Compound, Space group, Functional, Volume [Å³/atom]
NbNaO2F2, P2_1/c, r2SCAN+rVV10, 12.9